GGA-PBEsol predicts that Sb randomly substituted for Mo in molybdenum in Im$\bar{3}$m (defect-to-lattice-site ratio 12.0:100) has a typical d$_{NN}$(Sb–Sb) of 3.13 Å, a typical interatomic distance from antimony to the closest molybdenum atom of 2.72 Å and a typical d$_{NN}$(Mo–Mo) of 2.65 Å.